Crystal & System & Theory & Remark & Shift of the onset of the O K-edge absorption (relative to the same atom without the defect) [eV] & Shift of the centroid of the O K-edge absorption (relative to the same atom without the defect) [eV] \\
\hline
amorphous In-Zn oxide (In:Zn = 1:5) & O atom (neighbours Zn at 1.98 Å (which has 4 O), Zn at 2.01 Å (4 O), Zn at 2.02 Å (4 O), Zn at 2.14 Å (4 O), Zn at 2.24 Å (4 O); 2.37 Å from the defect) at an O vacancy (charge +2; the missing O was bonded to 4 Zn; nearest metals Zn at 1.7 Å, Zn at 2.4 Å, Zn at 2.7 Å, Zn at 2.9 Å and In at 3.1 Å) & r²SCAN with a full core hole & such values missed their lab check; a learned potential made the glass; includes a lasting rearrangement of the glass & -0.18 & -0.78 \\